Calculated properties

r²SCAN + T-matrix and Boltzmann transport predicts that a Bi-on-Al substitution in α-aluminum oxide (charge +2, no free-carrier scattering, 1e20 defects/cm³) (remark: this method missed its lab check on dopants that give free carriers) has an avg. phonon-defect scattering rate (ΔM only, f = 2 THz) of 6.3 ns⁻¹, an avg. phonon-defect scattering rate (ΔM only, f = 3 THz) of 130 ns⁻¹, an avg. phonon-defect scattering rate (ΔM only, f = 4 THz) of 520 ns⁻¹, an avg. phonon-defect scattering rate (ΔM only, f = 6 THz) of 78 ns⁻¹, an avg. phonon-defect scattering rate (ΔM only, f = 8 THz) of 69 ns⁻¹ and an avg. phonon-defect scattering rate (ΔM only, f = 12 THz) of 43 ns⁻¹.

HSE06 on r²SCAN geometries predicts that an O atom (bonded to 1 In, 1 Ga and 2 Zn; to 1 In, 1 Ga and 1 Zn without the defect; 2.25 Å from the defect) at an O vacancy holding one H (charge -1; as H on metal; the missing O was bonded to 2 In, 1 Ga and 1 Zn; nearest metals Zn at 2.0 Å, Ga at 2.1 Å, In at 2.3 Å, In at 2.5 Å and In at 3.2 Å) in a-In–Ga–Zn–O with cation ratio In:Ga:Zn = 3:1:1 (remark: such values missed their lab check; a learned potential made the glass; it may ionize in a larger cell; metals trap two of the electrons, and in HSE06 such forms are almost never as stable as charge +1) has a nuclear quadrupole coupling constant C_Q of ¹⁷O of 3.18 MHz.

PBEsol on r²SCAN geometries gives vacancy-mediated In diffusion in zirconium diboride (ZrB2) in P6/mmm, no. 191 (on Zr's site, paired with a vacancy of Zr) (remark: not checked against measurements; activation energies built on it missed their lab check) a migration energy in the (001) plane of 5.36 eV, an upper bound on the 3D migration barrier of 8.71 eV and a highest saddle-point energy for solute jumps, relative to the most stable solute–vacancy pair of 0.92 eV.

r²SCAN ΔSCF on r²SCAN+rVV10 geometries predicts that a surface Al atom (bonded to 3 N, and to Cl of the adsorbate; 1.7 Å below the adsorbate-free surface's top heavy atom; one of 2 alike) beside intact adsorbed TiCl4 on AlN(0001) with 3/4 ML of F (1 ML = one per top-layer Al atom) (coverage 1.00 per nm²) (remark: its lab check passed, but had no case like this; the slab has an unscreened polarization field; the slab's own field lowers the top's lines by roughly 0.55 eV against the substrate's; a bond of the surface opens) has an Al 2p3/2 CLS relative to the substrate component of 0.27 eV and a ΔBE_initial(Al 2p3/2) vs. substrate peak of 0.22 eV.

HSE06 on r²SCAN geometries predicts that an O atom (bonded to 1 Ga and 2 Zn; 2.95 Å from the defect) at interstitial H (charge -1; as a hydroxyl; nearest metals Zn at 2.3 Å, Zn at 2.4 Å, Zn at 2.6 Å, Ga at 2.8 Å and Ga at 3.5 Å) in amorphous In-Ga-Zn oxide (In:Ga:Zn = 1:2:1) (remark: such values missed their lab check; a learned potential made the glass; metals trap two of the electrons, and in HSE06 such forms are almost never as stable as charge +1; includes a lasting rearrangement of the glass; the sign means little, as η is near 1) has a nuclear quadrupole coupling constant C_Q of ¹⁷O of 3.77 MHz.

harmonic transition-state theory on optB88-vdW//rev-vdW-DF2 gives the elementary step SiH3F* → SiH3* + F* on the Si-terminated ZrSi2(021) surface, axes c < a < b (remark: the same calculation in rev-vdW-DF2 missed its lab check on barriers; DFT didn't follow the whole path) a 200 °C forward rate constant, log10(k/s⁻¹) of 6.5, a 300 °C forward rate constant, log10(k/s⁻¹) of 7.4, a 400 °C forward rate constant, log10(k/s⁻¹) of 8.0, a 300 °C reverse rate constant per site at unit coverages, log10(k/s⁻¹) of -0.6 and a log10 of the reactive uptake coefficient per gas-surface collision at T = 300 °C of -4.2.

r2SCAN gives C substituting for Si at the coincidence interface of C54 TiSi2(001) with N-terminated TiN(111) (most stable site, one solute atom per 1.38 nm², matched at 7:19 surface cells, rotated by 4.2°, TiN strained by -3.1% and -3.6%, with a the shortest axis and c the longest) (remark: an idealized interface, with no sites tried inside the TiN) a solute-to-nearest-Si distance for the C solute of 1.85 Å, a solute-to-nearest-Ti distance for the C solute of 2.38 Å, a QTAIM charge of the C solute of -2.69 e and a Voronoi polyhedral volume of the C solute atom of 11.1 Å³.

r2SCAN predicts that ZnO in P63mc (wurtzite structure, under a constant hydrostatic pressure of 8 GPa, in shear on (0001) along [1-100], other stresses relaxed, stress and strain counted from the hydrostatic state) has an interatomic distance of the most elongated Zn-O neighbor pair at 17.5% applied shear strain of 1.965 Å, an interatomic distance of the most elongated Zn-O neighbor pair at 21% applied shear strain of 1.975 Å, an interatomic distance of the most elongated Zn-O neighbor pair at 24.5% applied shear strain of 1.986 Å, an interatomic distance of the most elongated Zn-O neighbor pair at 28% applied shear strain of 1.997 Å, an interatomic distance of the most elongated Zn-O neighbor pair at 31.5% applied shear strain of 2.012 Å and an interatomic distance of the most elongated Zn-O neighbor pair at 33.2% applied shear strain of 2.020 Å.

TASK predicts that a regular Si-Si bond with added H and F near the interface of Si4O5N2 on Si(001) (1.0 Å into the Si from interface 1) (remark: one site in one model; a metastable level in HSE06; its rebonding leaves an atom further out short of a bond; the defect moves or rebonds away from this site; the same calculation in HSE06 missed its lab check) has an E(+2/+1) − E_V, with E_V of Si of 0.39 eV.

ωB97M-V/SMD//B3LYP-D4 predicts that HF2⁻ attack on a Ga(OH)F(H2O)-NHGa(OH)2(H2O) cluster representing GaN with Ga–N bond rupture in aqueous medium (3 further explicit waters, etchant at 1 mol/L, a path on which the metal first binds the new group) (remark: this method missed its lab check; the change with temperature is unreliable; the metal has fewer neighbors than in many solids, so may react far more easily than its film; the metal may hold too few waters; ωB97M-V's barriers on metals are below measured ones; forms with a further bridge, which can be much lower, were left out) has an overall free-energy barrier ΔG‡ (80 °C, largest climb from the reactants or any earlier minimum) of 67.6 kJ mol⁻¹ and a log₁₀(k_TST/s⁻¹) per bond (80 °C, [etchant] = 1 M) of 2.9.

HSE06 predicts that a pair made of a La-on-Hf substitution and a W-on-Hf substitution in ordered Hf0.5Zr0.5O2 in Pc, no. 7 (an ordered alloy, in its lowest form at each charge) (remark: the supercell may bias an open shell's anisotropy; its two charges lie on unlike sites or axes; not checked against measurements) has a defect level E(0/-1) − E_v, hydrostatic strain with ΔV/V₀ = -1.5% of 3.774 eV, a defect level E(0/-1) − E_v, hydrostatic strain with ΔV/V₀ = +1.5% of 3.690 eV, a CTL (0/-1) referenced to the valence band edge, -2% in-plane biaxial strain on (001) of 3.783 eV, a Fermi level above E_V at which the stable charge state changes between 0 and -1, at -1% strain under uniaxial stress along [100] of 3.717 eV and a Fermi level above E_V at which the stable charge state changes between 0 and -1, at +1% strain under uniaxial stress along [100] of 3.735 eV.

binary-encounter-Bethe (BEB) theory on G0W0 levels//ωB97X-D3(BJ) predicts that gaseous SiBr(NMe2) (name: bromo(dimethylamido)silicon) (remark: not checked against measurements) has a total EI cross section (70 eV) of 16.2 Å², a total EI cross section (100 eV) of 15.4 Å², a total EI cross section (200 eV) of 11.7 Å², a total EI cross section (500 eV) of 6.67 Å² and a total EI cross section (1000 eV) of 3.99 Å².